Task: estimate the DFT (r2SCAN) result for Ga4Ir2ZrSc (space group Amm2).
Answer: interband contribution to ε2 at 0.5 eV 62, interband contribution to ε2 at 0.75 eV 33, interband contribution to ε2 at 1 eV 26, interband contribution to ε2 at 1.25 eV 21, interband contribution to ε2 at 1.5 eV 23 and interband contribution to ε2 at 2 eV 17